Computed values

Calculations on Ga on Al's site next to Mg on Al's site in θ-Al2O3 in C2/m (charge 0, spin 1/2, on the Al site with 4 O at a mean 1.77 Å and the Al site with 6 O at a mean 1.93 Å, about C1 symmetry, nucleus: Al with 6 O at 1.87 to 1.97 Å, 1.97 Å from the atom with the most spin) with r2SCAN on HSE06 geometries (remark: HSE06, which gave the structure, may spread the hole too far; the isotropic part lacks core polarization) yield an isotropic ²⁷Al hyperfine coupling a of -13.1 MHz and an axial ²⁷Al hyperfine coupling b (A∥ = a + 2b) of 0.62 MHz.